Calculated properties

- InGaZnO4 quenched into the amorphous state at 270 K ps⁻¹, O atom (neighbours Zn at 1.91 Å (which has 4 O), Zn at 1.92 Å (4 O), Zn at 1.97 Å (4 O), Zn at 2.08 Å (4 O)), melt-quench model no. 2, without defects, 1 eV smearing, energy calibration from the experimental ZnO peak position: LAK with a full core hole on r2SCAN geometries (remark: not checked against measurements; a learned potential made the glass) O K-edge σ_abs at peak 1 of 3 1.38 Mb, O K-edge absorption cross section at the 2nd of 3 peaks 0.71 Mb, O K-edge NEXAFS cross section at the 3rd of 3 maxima 0.51 Mb